First-principles data

Compound	Symmetry	System	Method	Remark	Density of states within about 0.4 eV of the Fermi level [states/eV per atom]
Rh2PtSn	P4/mmm	neutral Pt-on-Rh antisite, 32-atom cell	DFT-HSE06	-	0.495
HfTaPt2Si2	Pmn2_1	-	AM05	-	0.457
In5Sn2Bi5	C2/m	-	DFT-PBEsol	-	0.516
Mg5Pt20Zn14Sn	I4/m	-	DFT-PBEsol	doubtful	0.236